1. Ca2Sb2O2Se3 (C2/m): r2SCAN frequency ω of the strongest infrared-active mode 36 cm⁻¹, integrated IR intensity (strongest peak) 2094 km/mol, total intensity of the IR-active modes 6997 km/mol, highest LO frequency of the IR-active modes 619 cm⁻¹
2. TlSe-type In0.5Ga0.5Se, p-type carriers: r²SCAN+SOC (remark: The undoped crystal's own electrons and holes change the coefficient by 10 μV/K or more up to 10²⁰ per cm³ at 300 K, up to 10²⁰ at 600 K and up to 10²⁰ at 900 K, and the second set's often at heavier doping and lower temperature too. Those values hang on the overlap, and on giving electrons and holes the same relaxation time. r2SCAN can close a real gap. HSE06 gives these bands a gap of 0.10 eV) S (600 K, doping 1e+18 cm⁻³) 19 μV K⁻¹, S (600 K, doping 1e+19 cm⁻³) 30 μV K⁻¹, S (600 K, doping 1e+20 cm⁻³) 95 μV K⁻¹, S (600 K, doping 1e+21 cm⁻³) 41 μV K⁻¹
3. AgGaP2Se6 (P-31c): r²SCAN and r²SCAN+rVV10 static k value 14.5
4. TiNbSbO6 (P-1), p-type carriers: r²SCAN+SOC peak thermoelectric power factor per relaxation time at 300 K 9.2 ×10¹⁰ W/(m K² s), peak thermoelectric power factor per relaxation time at 600 K 17 ×10¹⁰ W/(m K² s), peak thermoelectric power factor per relaxation time at 900 K 21 ×10¹⁰ W/(m K² s)
5. La2Te2S (Cmc2_1): r²SCAN+rVV10 square root of the a-axis mean-square displacement of S at 298 K 0.094 angstrom, RMS atomic displacement (S, b axis, 298 K) 0.100 angstrom, rms displacement of S along c at 298 K 0.104 angstrom
6. Hg2Cd3SeS4 (I-4m2): r²SCAN+SOC (remark: The undoped crystal's own electrons and holes change the coefficient by 10 μV/K or more up to 10¹⁸ per cm³ at 600 K and up to 10¹⁹ at 900 K, and the second set's often at heavier doping and lower temperature too. Those values, of which some even have their sign reversed, hang on the gap, and on giving electrons and holes the same relaxation time. r2SCAN usually makes a gap too narrow. HSE06 gives these bands a gap of 0.99 eV) intrinsic a-axis conductivity normalised by the relaxation time τ at 300 K 0.00012 ×10¹⁸ per Ω m s, intrinsic a-axis conductivity normalised by the relaxation time τ at 600 K 0.044 ×10¹⁸ per Ω m s, intrinsic a-axis conductivity normalised by the relaxation time τ at 900 K 0.36 ×10¹⁸ per Ω m s, intrinsic σ/τ along c at 300 K 9.7e-05 ×10¹⁸ per Ω m s, intrinsic σ/τ along c at 600 K 0.034 ×10¹⁸ per Ω m s, intrinsic σ/τ along c at 900 K 0.28 ×10¹⁸ per Ω m s
7. HgBeTe2 (Pna21): r²SCAN+rVV10 specific heat capacity at constant volume cV (T = 298 K) 0.196 J g⁻¹ K⁻¹
8. CaYCuSeS2 (Cmcm): r2SCAN (remark: has imaginary modes) largest imaginary phonon frequency -21 cm⁻¹, max. phonon frequency 322 cm⁻¹, highest longitudinal-optic mode frequency at the Brillouin zone centre 322 cm⁻¹